DFT results

Crystal & System & Functional & Remark & ΔEB(In 3d) with respect to the pristine-film In average [eV] \\
\hline
amorphous In-Zn-O with In:Zn = 2:1 & In atom (with a share of the trapped electrons; neighbours O at 2.10, 2.15 and 2.17 Å; nearest metal In at 2.78 Å; 1.88 Å from the defect) at an O vacancy holding one H (charge -1; as H on metal; the missing O was bonded to 3 In; nearest metals In at 1.7 Å, In at 1.9 Å, In at 2.2 Å, In at 3.3 Å and In at 3.7 Å) & r2SCAN ΔSCF & not checked against measurements; a learned potential made the glass; it may ionize in a larger cell; metals trap two of the electrons, and in HSE06 such forms are almost never as stable as charge +1; without the cell's charged background, about 0.2 eV higher per unit of positive charge & -0.20 \\